{"compound": "tetragonal strontium metatantalate (SrTa₂O₆)", "space_group": "P4/mmm", "method": "r2SCAN meta-GGA", "low-frequency dielectric constant": 100, "experiment": "SrTa2O6 (phase not stated): static permittivity = 110"}
{"compound": "triclinic Li₄H₇N₃", "space_group": "P1", "method": "HSE06 hybrid DFT", "low-frequency dielectric constant": 6}
{"compound": "aluminum orthophosphate-34", "method": "r2SCAN+rVV10", "low-frequency dielectric constant": 3, "experiment": "AlPO4 (phase not stated): static permittivity = 3 (microwave dielectric ceramic)"}
{"compound": "hexagonal potassium sodium copper telluride (KNa₂Cu₃Te₃)", "space_group": "P6̄m2", "method": "r2SCAN+rVV10", "low-frequency dielectric constant": 10}
{"compound": "cubic barium titanium phosphide (Ba₄TiP₄)", "space_group": "P4̄3n", "method": "r2SCAN meta-GGA", "low-frequency dielectric constant": 19}
{"compound": "monoclinic Sr(OH)₂·H₂O", "space_group": "Pc", "method": "r2SCAN+rVV10", "low-frequency dielectric constant": 7}
{"compound": "hexagonal LiGeP", "space_group": "P6₃mc", "method": "r2SCAN+rVV10", "low-frequency dielectric constant": 21}
{"compound": "monoclinic lithium nitridoborate (Li₃BN₂)", "space_group": "C2/m", "method": "r2SCAN+rVV10", "low-frequency dielectric constant": 26}